Simulation summary

1. FePt3(100) surface [I4/mmm, #139], 5.8-Å-thick slab: DFT-LDA (remark: doubtful: it includes the strain energy of another functional's geometry) surface formation energy 2.74 J/m2
2. MgCd2Zn2Se5 [R3m], (11-20) surface, 6.2 Å film: HSE03 (remark: doubtful: it includes the strain energy of another functional's geometry) surface formation energy 0.36 J/m2
3. Y3PdAg2(110) surface [P4/mmm, #123], 10.0-Å-thick slab: r2SCAN meta-GGA surface formation energy 1.07 J/m2
4. AgHg2InS4(010) surface [Cm, #8], 6.2-Å-thick slab: HSE06 hybrid DFT (remark: doubtful: it includes the strain energy of another functional's geometry) surface formation energy 0.21 J/m2
5. Nb2CrMn [Fm-3m], (110) surface, 6.5 Å film: PET-OMat-S (machine-learned potential) surface formation energy 2.44 J/m2
6. Au3In4Bi3 [P3m1], (11-20) surface, 4.4 Å film: HSE06 hybrid DFT (remark: doubtful: it includes the strain energy of another functional's geometry) surface formation energy 0.34 J/m2
7. Fe3Pt2Pd(001) surface [P2/m, #10], 6.5-Å-thick slab: EAM (force field) surface formation energy 2.59 J/m2
8. Ge2SeTe(11-20) surface [R3m, #160], 6.1-Å-thick slab: MACE-MPA-0 (machine-learned potential) surface formation energy 0.33 J/m2
9. MgGa5(010) surface [C2/m, #12], 8.0-Å-thick slab: GGA-PBEsol surface formation energy 0.75 J/m2
10. Rh2Pt5(001) surface [C2/m, #12], 6.1-Å-thick slab: r2SCAN meta-GGA surface formation energy 2.20 J/m2
11. IrAl3 [Pnma], (110) surface, 7.8 Å film: PET-OMAD-S (machine-learned potential) surface formation energy 1.53 J/m2
12. MgYPdAg(110) surface [F-43m, #216], 21.6-Å-thick slab: r2SCAN+D3(BJ) surface formation energy 1.28 J/m2
13. Sr3Au2Ge2(001) surface [C2/m, #12], 21.7-Å-thick slab: PET-OMAD-S (machine-learned potential) surface formation energy 0.76 J/m2
14. W6Ni7(10-11) surface [R-3m, #166], 12.1-Å-thick slab: SevenNet-0 (machine-learned potential) surface formation energy 3.20 J/m2
15. Au8CuIn2(001) surface [Immm, #71], 5.9-Å-thick slab: HISS (remark: doubtful: it includes the strain energy of another functional's geometry) surface formation energy 0.85 J/m2
16. Mo2RhNi(100) surface [I4/mmm, #139], 7.5-Å-thick slab: MACE-MPA-0 (machine-learned potential) surface formation energy 2.53 J/m2
17. MnFeAl2 [I-4m2], (100) surface, 5.4 Å film: GGA-PBEsol surface formation energy 2.22 J/m2
18. RbKSc2As2O(100) surface [I4mm, #107], 8.7-Å-thick slab: r2SCAN+D3(BJ)-ATM (remark: doubtful: it includes the strain energy of another functional's geometry) surface formation energy 0.95 J/m2
19. InNiGe(110) surface [F-43m, #216], 10.4-Å-thick slab: DFT-LDA (remark: doubtful: it includes the strain energy of another functional's geometry) surface formation energy 1.21 J/m2
20. ThCuPO(100) surface [P4/nmm, #129], 5.8-Å-thick slab: HSEsol (remark: doubtful: it includes the strain energy of another functional's geometry) surface formation energy 1.79 J/m2
21. GaAl4N5(100) surface [I-4, #82], 13.9-Å-thick slab: PBEsol+D3(BJ) (remark: doubtful: it includes the strain energy of another functional's geometry) surface formation energy 4.51 J/m2
22. Mn2TiS4(010) surface [Cm, #8], 8.0-Å-thick slab: GAM (remark: doubtful: it includes the strain energy of another functional's geometry) surface formation energy -0.03 J/m2
23. Sc3RhGa2 [P4/mmm], (110) surface, 9.3 Å film: GGA-PBEsol surface formation energy 1.45 J/m2
24. Ta2CN [P3m1], (11-20) surface, 4.8 Å film: PET-MAD-S 1.6 (machine-learned potential) surface formation energy 1.82 J/m2